{"formula": "anion dissociation (SF₅Br⁻ → SF₄Br + F⁻, gas phase)", "xc": "ωB97M-V//ωB97X-D3(BJ)", "remark": "not checked against measurements; a species has a lower, rearranged form", "0 K dissociation energy [eV]": 3.91}
{"formula": "gas-phase dissociation nacnac⁻ → CH3NCCHC(CH3)NCH3 + CH3⁻", "case": "parent molecule: the neutral radical of the N,N'-dimethyl-2,4-pentanediiminato ligand", "xc": "ωB97M-V//ωB97X-D3(BJ)", "remark": "not checked against measurements", "0 K dissociation energy [eV]": 3.37}
{"formula": "gas-phase dissociation GaMeBr2⁺ → GaMeBr + Br⁺", "xc": "ωB97M-V//ωB97X-D3(BJ)", "remark": "not checked against measurements", "0 K dissociation energy [eV]": 5.60}
{"formula": "anion dissociation (WH₆⁻ → WH₅ + H⁻, gas phase)", "xc": "ωB97M-V//ωB97X-D3(BJ)", "remark": "not checked against measurements", "0 K dissociation energy [eV]": 3.51}
{"formula": "gas-phase dissociation ZnEt(OiPr)⁻ → Zn(OiPr)⁻ + C2H5", "xc": "ωB97M-V//ωB97X-D3(BJ)", "remark": "not checked against measurements; the ion is at best metastable", "0 K dissociation energy [eV]": 1.12}
{"formula": "anion dissociation (WCl₂Br⁻ → WClBr + Cl⁻, gas phase)", "xc": "ωB97M-V//ωB97X-D3(BJ)", "remark": "not checked against measurements; a ground state's spin is unsure", "0 K dissociation energy [eV]": 2.80}
{"formula": "gas-phase dissociation AlMe2(OSiH3)⁺ → AlMe(OSiH3) + CH3⁺", "xc": "ωB97M-V//ωB97X-D3(BJ)", "remark": "not checked against measurements", "0 K dissociation energy [eV]": 4.17}
{"formula": "anion dissociation (SiF(SH)⁻ → Si(SH) + F⁻, gas phase)", "xc": "ωB97M-V//ωB97X-D3(BJ)", "remark": "not checked against measurements", "0 K dissociation energy [eV]": 3.36}
{"formula": "gas-phase H-loss channel [SiH₂(SH)]⁺ → [SiH(SH)]⁺ + H", "xc": "ωB97M-V//ωB97X-D3(BJ)", "remark": "not checked against measurements", "0 K dissociation energy [eV]": 3.79}
{"formula": "unimolecular decomposition of gaseous Rh(OH)⁻ to OH and the atomic anion Rh⁻", "xc": "ωB97M-V//ωB97X-D3(BJ)", "remark": "not checked against measurements; a ground state's spin is unsure; spin-contaminated; an atom's spin-orbit lowering may be too small", "0 K dissociation energy [eV]": 3.15}
{"formula": "gas-phase dissociation OtBu⁻ → tBu + O⁻", "case": "parent molecule: tert-butoxyl radical", "xc": "ωB97M-V//ωB97X-D3(BJ)", "remark": "not checked against measurements", "0 K dissociation energy [eV]": 4.28}
{"formula": "the gas-phase dissociation Al(OMe)2⁻ → Al(OMe) + OCH3⁻", "xc": "ωB97M-V//ωB97X-D3(BJ)", "remark": "not checked against measurements", "0 K dissociation energy [eV]": 2.60}
{"formula": "gas-phase dissociation WCl5(OMe2)⁺ → WCl4(OMe2)⁺ + Cl", "xc": "ωB97M-V//ωB97X-D3(BJ)", "remark": "not checked against measurements; far from the other functionals", "0 K dissociation energy [eV]": 1.94}
{"formula": "gas-phase dissociation Se(NH2)(NEtMe)⁻ (in loosely held pieces) → Se(NH2)⁻ + NEtMe", "xc": "ωB97M-V//ωB97X-D3(BJ)", "remark": "not checked against measurements; the ion is at best metastable", "0 K dissociation energy [eV]": 0.47}
{"formula": "gas-phase dissociation GaMe2(GeH3)⁺ → GaMe(GeH3) + CH3⁺", "xc": "ωB97M-V//ωB97X-D3(BJ)", "remark": "not checked against measurements", "0 K dissociation energy [eV]": 4.75}
{"formula": "the gas-phase dissociation Zr(OMe)4(OH2)⁺ → Zr(OMe)3(OH2) + OCH3⁺ (rearranged)", "xc": "ωB97M-V//ωB97X-D3(BJ)", "remark": "not checked against measurements", "0 K dissociation energy [eV]": 3.71}